First-principles data

## cesium platinum telluride (Cs$_{2}$PtTe$_{2}$) (Immm, no. 71)
r²SCAN+rVV10 results
net spin moment: 0.0 μB per atom

## ScGa3N4 (P3m1)
r2SCAN results
density ρ: 5.55 g/cc
cohesive energy of the solid: 4.89 eV atom⁻¹

## KAgBr2 (R-3m)
HSE06 results
computed minimum direct energy gap: 3.79 eV

## TeS7 (Cm)
r²SCAN, averaged at 300 K results
direction-averaged hole mass: 5.04 m_0

## Cs3Sb2I6Br3 (R3m)
r²SCAN+rVV10 results
net spin moment: 0.0 μB per atom

## Zn$_{3}$Al intermetallic (Pm-3m, no. 221)
r2SCAN results
decomposition energy ΔE$_{d}$ (compound minus competing phases): 39 meV atom⁻¹
density of states at the Fermi energy: 0.28 per eV per atom

## Li4EuP2 (R-3m)
LDA results
1/α at 30.4 nm (TDDFT): 64.1 nm
1/α at 58.4 nm (TDDFT): 35.4 nm
R(30.4 nm) from TDDFT: 0.21 %
R(58.4 nm) from TDDFT: 1.2 %
attenuation length at λ = 30.4 nm normalized to its value at λ = 58.4 nm: 1.8

## Li$_{2}$Zn$_{3}$Ga intermetallic (P6$_{3}$/mmc, no. 194)
r2SCAN results
E$_{f}$: -0.2 eV atom⁻¹

## YOCl (yttrium oxychloride) (R-3m, no. 166)
vdW-DF3-opt2 results
computed E$_{gap}$: 4.2 eV

## TiP$_{2}$S$_{6}$ (Fdd2, no. 43)
r2SCAN results
E$_{f}$: -0.7 eV atom⁻¹

## Li5BiO5 (P-1)
HSE06 results
E$_{f}$: -1.7 eV atom⁻¹

## Na2PdCl4 (P4/mmm)
r²SCAN+rVV10 results
wavenumber of the softest optical phonon: -14 cm⁻¹
highest Γ-point phonon frequency including LO–TO splitting: 355 cm⁻¹

## potassium magnesium iodide (KMgI$_{3}$) (P6$_{3}$/mmc, no. 194), temperature: 300
PET-OMAD, anharmonic (SCPH), static frequency at 300 K (on a structure that the potential relaxed and DFT didn't) results
lowest static optical phonon frequency at Γ (SCPH, ML potential, 300 K): -14 cm⁻¹

## ZrCuGeAs (P4/nmm, no. 129)
PBEsol with the coupling to phonons results
Sommerfeld constant γ: 1.42 mJ/(mol K²)

## BaCd4As3 (R-3m)
r2SCAN results
E$_{f}$: -0.5 eV atom⁻¹

## thallium titanium oxide (Tl$_{2}$TiO$_{3}$) (P-1, no. 2)
r²SCAN+rVV10 results
density ρ: 7.68 g/cc
decomposition energy ΔE$_{d}$ (compound minus competing phases): 31 meV atom⁻¹
cohesive energy of the solid: 5.09 eV atom⁻¹